V2CoH6 in I4/mmm; r2SCAN meta-GGA; density ρ 4.90 g/cm3; E$_{compound}$ − E$_{competing}$ phases 50 meV atom⁻¹; energy of cohesion 3.26 eV atom⁻¹; DOS at the Fermi level 0.31 per eV per atom
La$_{3}$ZrN$_{4}$ in R$\bar{3}$m, No. 166; r2SCAN meta-GGA; density ρ 7.09 g/cm3; E$_{compound}$ − E$_{competing}$ phases 62 meV atom⁻¹; energy of cohesion 6.16 eV atom⁻¹; DOS at the Fermi level 0.20 per eV per atom
MgAl4V3B4O16 in P21/m; r²SCAN+U; density ρ 3.87 g/cm3; E$_{compound}$ − E$_{competing}$ phases 9 meV atom⁻¹
NaBa4YIr2O12 in R-3m; r2SCAN meta-GGA; density ρ 7.10 g/cm3; E$_{compound}$ − E$_{competing}$ phases -43 meV atom⁻¹; energy of cohesion 5.42 eV atom⁻¹
CrTa$_{9}$Nb$_{2}$S$_{6}$ in Pma2, No. 28; vdW-DF3-opt2; density ρ 11.17 g/cm3; E$_{compound}$ − E$_{competing}$ phases 85 meV atom⁻¹; DOS at the Fermi level 0.64 per eV per atom
Mo$_{3}$Fe$_{2}$C in P4$_{1}$32, No. 213; r2SCAN meta-GGA; density ρ 8.89 g/cm3; E$_{compound}$ − E$_{competing}$ phases 126 meV atom⁻¹; energy of cohesion 5.58 eV atom⁻¹; DOS at the Fermi level 0.83 per eV per atom
CuFe$_{2}$S$_{4}$ in R3m, No. 160; r2SCAN meta-GGA; density ρ 4.63 g/cm3; E$_{compound}$ − E$_{competing}$ phases 88 meV atom⁻¹; energy of cohesion 4.02 eV atom⁻¹
ScAl$_{3}$O$_{6}$ in Pna2$_{1}$, No. 33; r2SCAN meta-GGA; density ρ 3.76 g/cm3; E$_{compound}$ − E$_{competing}$ phases 34 meV atom⁻¹; energy of cohesion 6.60 eV atom⁻¹
Tl7InO12 in R-3; r2SCAN meta-GGA; density ρ 9.80 g/cm3; E$_{compound}$ − E$_{competing}$ phases 25 meV atom⁻¹; energy of cohesion 3.42 eV atom⁻¹
BeV$_{3}$N$_{4}$ in P6$_{3}$mc, No. 186; r2SCAN meta-GGA; density ρ 5.47 g/cm3; E$_{compound}$ − E$_{competing}$ phases 57 meV atom⁻¹; energy of cohesion 5.83 eV atom⁻¹; DOS at the Fermi level 0.26 per eV per atom
Fe$_{5}$Rh$_{8}$Si$_{3}$ in Pm$\bar{3}$m, No. 221; r2SCAN meta-GGA; density ρ 9.46 g/cm3; E$_{compound}$ − E$_{competing}$ phases 61 meV atom⁻¹; energy of cohesion 5.51 eV atom⁻¹; DOS at the Fermi level 0.88 per eV per atom
InZr$_{3}$N$_{5}$ in Cmc2$_{1}$, No. 36; r2SCAN meta-GGA; density ρ 6.58 g/cm3; E$_{compound}$ − E$_{competing}$ phases 102 meV atom⁻¹; energy of cohesion 6.15 eV atom⁻¹